DFT results

Crystal; Symmetry; Case; Method; Result
Ca2CuIn; P4/mmm; -; DFT (PBEsol); volume 24.3 Å³/atom
Cr4Ru; I4/m; +1% biaxial strain in the (001) plane; DFT (r2SCAN); "lattice constant a 6.502 Å; lattice constant c 2.833 Å; density 8.569 g/cm³; mean distance to the nearest neighbour 2.476 Å; shortest distance from Cr to its first shell of neighbours 2.454 Å; longest distance from Cr to its first shell of neighbours 3.022 Å"